Computed values

compound, space group, system, method, length of the most stretched Ru–Ru bond at 0% tensile strain [angstrom], length of the most stretched Ru–Ru bond at 1% tensile strain [angstrom], length of the most stretched Ru–Ru bond at 2.5% tensile strain [angstrom]
ruthenium, Fm-3m, "pulled along [111] under a steady isostatic pressure of 8 GPa, otherwise free to deform, stress and strain zeroed after pressurization", r2SCAN, 2.656, 2.672, 2.696